Computed values

Calculations on monoclinic Hf4ZrC4N in C2/m, no. 12 with DFT-r2SCAN yield a shear modulus of 200 GPa and an E of 474 GPa.
With DFT-r2SCAN, we obtain for tetragonal IrPd2Al2Bi in I4/mmm, no. 139 a mass density of 10.75 g/cm^3, an energy of cohesion of 4.86 eV atom⁻¹ and a total density of states (TDOS) at EF of 0.257 per eV per atom.